compound & symmetry & theory & result & experimental value \\
\hline
PtSi & P4/nmm & PBEsol & bulk resistivity at room temperature 9 μΩ·cm & PtSi (Pnma): resistivity 28 μΩ cm \\
Ba$_2$Sr$_3$LaCa$_6$ & I4mm & PET-OMat-S (machine-learned potential) & θ$_D$^el 155.3 K & - \\